Computed values

compound  case  functional  remark  molecular adsorption energy (negative if bound) [eV]
non-crystalline SiO2 with 4.1 surface OH groups per square nanometer  MoO2Cl2 adsorbed on a full inhibitor layer of 1,2,4-triazole (bound by triazole + OH* → C2H2N3* + H2O; 3.4 per nm²), less one molecule per cell,, 1.45 nm² cell  r2SCAN+rVV10  not checked against measurements; one patch of a glass that a learned potential made; the slab has a lower form  -1.09
clean Ru(0001) surface  bis(ethylcyclopentadienyl)ruthenium adsorbed on a full inhibitor layer of hexafluoroacetylacetone (enol) (bound by Hhfac → C5HO2F6* + ½ H2; 2.5 per nm²), 1.57 nm² cell  optB88-vdW//r2SCAN+rVV10  not checked against measurements  -0.92
clean W(110) surface  MoOF4 adsorbed on a full inhibitor layer of acetylacetone (enol) (bound by Hacac → C5H7O2* + ½ H2; 2.7 per nm²), less one molecule per cell,, 1.48 nm² cell  optB88-vdW//r2SCAN+rVV10  not checked against measurements; its electronic state is in doubt  -4.08
amorphous Si3N4 film surface with NH2 and NH site densities of 4.3 and 4.3 nm⁻², respectively  (cyclopentadienyl)trimethoxohafnium adsorbed, 1.16 nm² cell  HSE06-D3(BJ)//r2SCAN+rVV10  not checked against measurements; one patch of a glass that a learned potential made; the slab has a lower form  -1.36